Crystal	Symmetry	Method	Result
MgZrWO6	P42nm	r2SCAN meta-GGA	elastic stiffness constant C11 241 GPa; elastic stiffness constant C12 156 GPa; elastic stiffness constant C13 117 GPa; elastic stiffness constant C33 382 GPa; elastic stiffness constant C44 84.4 GPa; elastic stiffness constant C66 171 GPa
MgNiP2O7	C2	PBEsol+U	elastic stiffness constant C46 1.4 GPa
Bi4Se3S3	Pmc21	r2SCAN+rVV10 and r2SCAN	elastic stiffness constant C44 23.8 GPa; elastic stiffness constant C55 5.4 GPa; elastic stiffness constant C66 33.3 GPa
AlSrSiN₃	P2₁, monoclinic	r2SCAN meta-GGA	elastic stiffness constant C11 310 GPa; elastic stiffness constant C12 70.4 GPa; elastic stiffness constant C13 128 GPa; elastic stiffness constant C22 373 GPa; elastic stiffness constant C23 90.2 GPa; elastic stiffness constant C33 289 GPa
ZrRuTe	F-43m	r2SCAN meta-GGA	elastic stiffness constant C11 247 GPa; elastic stiffness constant C12 103 GPa; elastic stiffness constant C44 63.5 GPa
BiBa₄PO	I4mm, tetragonal	r2SCAN+rVV10 and r2SCAN	elastic stiffness constant C11 64.1 GPa; elastic stiffness constant C12 29.9 GPa; elastic stiffness constant C13 22.6 GPa; elastic stiffness constant C33 66.6 GPa; elastic stiffness constant C44 16.8 GPa; elastic stiffness constant C66 24.2 GPa
Tl₃TaSe₄ (thallium tantalum selenide)	I4̄3m, cubic	r2SCAN+rVV10 and r2SCAN	elastic stiffness constant C11 51.4 GPa; elastic stiffness constant C12 13.2 GPa; elastic stiffness constant C44 3.8 GPa
Mg2HgS3	Fdd2	r2SCAN meta-GGA	elastic stiffness constant C44 27.8 GPa; elastic stiffness constant C55 27.9 GPa; elastic stiffness constant C66 10.3 GPa
BeCd₃S₄	I4̄2m, tetragonal	r2SCAN meta-GGA	elastic stiffness constant C11 90.0 GPa; elastic stiffness constant C12 58.0 GPa; elastic stiffness constant C13 58.3 GPa; elastic stiffness constant C33 86.1 GPa; elastic stiffness constant C44 33.6 GPa; elastic stiffness constant C66 34.4 GPa
C₁₂H₂₂CaO₁₄ (calcium D-gluconate)	C2, monoclinic	r2SCAN+rVV10 and r2SCAN	elastic stiffness constant C44 6.9 GPa; elastic stiffness constant C55 7.2 GPa; elastic stiffness constant C66 21.3 GPa; elastic stiffness constant C15 -4.5 GPa; elastic stiffness constant C25 -1.2 GPa; elastic stiffness constant C35 -4.9 GPa
ZnCa₂As₂	Cmc2₁, orthorhombic	r2SCAN meta-GGA	elastic stiffness constant C44 29.6 GPa; elastic stiffness constant C55 41.4 GPa; elastic stiffness constant C66 41.9 GPa
Ga₃SiCN₃	Pm, monoclinic	r2SCAN meta-GGA	elastic stiffness constant C46 3.1 GPa
Y₃LuO₆	C2, monoclinic	r2SCAN meta-GGA	elastic stiffness constant C46 -0.6 GPa
Cd₂HgSe₃	Cc, monoclinic	r2SCAN+rVV10 and r2SCAN	elastic stiffness constant C46 -6.3 GPa
MgGeF₄	C2, monoclinic	r2SCAN+rVV10 and r2SCAN	elastic stiffness constant C44 27.3 GPa; elastic stiffness constant C55 16.6 GPa; elastic stiffness constant C66 6.8 GPa; elastic stiffness constant C15 2.4 GPa; elastic stiffness constant C25 -7.4 GPa; elastic stiffness constant C35 -0.4 GPa
BiSrBaSbO₆	R3, rhombohedral	r2SCAN meta-GGA	elastic stiffness constant C15 -14.9 GPa
MnCsP₄O₁₂	P2₁, monoclinic	r2SCAN+U and HSE06	elastic stiffness constant C46 -8.1 GPa
AlCoBi₂O₆	R3, rhombohedral	r2SCAN+U	elastic stiffness constant C11 305 GPa; elastic stiffness constant C12 130 GPa; elastic stiffness constant C13 69.9 GPa; elastic stiffness constant C33 228 GPa; elastic stiffness constant C44 77.5 GPa; elastic stiffness constant C14 21.4 GPa
NaLiB₄O₇ (sodium lithium tetraborate)	Fdd2, orthorhombic	r2SCAN meta-GGA	elastic stiffness constant C11 139 GPa; elastic stiffness constant C12 32.6 GPa; elastic stiffness constant C13 37.2 GPa; elastic stiffness constant C22 144 GPa; elastic stiffness constant C23 61.5 GPa; elastic stiffness constant C33 76.7 GPa
Ga₄Ba₅Te₄S₇	Imm2, orthorhombic	r2SCAN+rVV10 and r2SCAN	elastic stiffness constant C11 84.7 GPa; elastic stiffness constant C12 30.6 GPa; elastic stiffness constant C13 22.2 GPa; elastic stiffness constant C22 52.0 GPa; elastic stiffness constant C23 27.3 GPa; elastic stiffness constant C33 62.6 GPa
GeTa₃P₆O₂₄	R3, rhombohedral	PBEsol+U	elastic stiffness constant C15 5.1 GPa
Tl₃PbBr₅ (trithallium lead pentabromide)	P2₁2₁2₁, orthorhombic	r2SCAN+rVV10 and r2SCAN	elastic stiffness constant C44 10.4 GPa; elastic stiffness constant C55 10.9 GPa; elastic stiffness constant C66 11.5 GPa
Ti₃V₂WP₆O₂₄	R3, rhombohedral	r2SCAN+U and HSE06	elastic stiffness constant C11 225 GPa; elastic stiffness constant C12 114 GPa; elastic stiffness constant C13 96.9 GPa; elastic stiffness constant C33 169 GPa; elastic stiffness constant C44 70.7 GPa; elastic stiffness constant C14 -2.9 GPa
Sn₂SeS₃	Pm, monoclinic	r2SCAN+rVV10 and r2SCAN	elastic stiffness constant C11 27.4 GPa; elastic stiffness constant C12 11.4 GPa; elastic stiffness constant C13 11.6 GPa; elastic stiffness constant C22 128 GPa; elastic stiffness constant C23 34.4 GPa; elastic stiffness constant C33 128 GPa
BaMo₂O₁₄P₃	Cc, monoclinic	r2SCAN+U and HSE06	elastic stiffness constant C11 90.5 GPa; elastic stiffness constant C12 31.4 GPa; elastic stiffness constant C13 34.9 GPa; elastic stiffness constant C22 100 GPa; elastic stiffness constant C23 27.1 GPa; elastic stiffness constant C33 160 GPa
AgHoSe₂	P2₁2₁2₁, orthorhombic	r2SCAN meta-GGA	elastic stiffness constant C44 29.6 GPa; elastic stiffness constant C55 28.9 GPa; elastic stiffness constant C66 23.3 GPa
CaLa2S4	I-42d	r2SCAN meta-GGA	elastic stiffness constant C11 133 GPa; elastic stiffness constant C12 31.2 GPa; elastic stiffness constant C13 38.5 GPa; elastic stiffness constant C33 122 GPa; elastic stiffness constant C44 30.4 GPa; elastic stiffness constant C66 28.4 GPa
Au2In2Se3S	C2	r2SCAN+rVV10 and r2SCAN	elastic stiffness constant C44 14.8 GPa; elastic stiffness constant C55 8.3 GPa; elastic stiffness constant C66 25.6 GPa; elastic stiffness constant C15 -1.1 GPa; elastic stiffness constant C25 6.9 GPa; elastic stiffness constant C35 2.1 GPa
GaAgGeSe₄	I4̄, tetragonal	r2SCAN+rVV10 and r2SCAN	elastic stiffness constant C16 0.1 GPa
LiCrP₂O₇ (lithium chromium diphosphate)	P2₁, monoclinic	r2SCAN+U and HSE06	elastic stiffness constant C11 164 GPa; elastic stiffness constant C12 47.1 GPa; elastic stiffness constant C13 54.4 GPa; elastic stiffness constant C22 134 GPa; elastic stiffness constant C23 59.4 GPa; elastic stiffness constant C33 143 GPa
GaScAg₂Se₄	I4̄, tetragonal	r2SCAN+rVV10 and r2SCAN	elastic stiffness constant C16 -0.3 GPa
Be₂Si₂As₃P	C2, monoclinic	r2SCAN meta-GGA	elastic stiffness constant C44 80.8 GPa; elastic stiffness constant C55 61.5 GPa; elastic stiffness constant C66 81.1 GPa; elastic stiffness constant C15 -15.0 GPa; elastic stiffness constant C25 0.8 GPa; elastic stiffness constant C35 15.1 GPa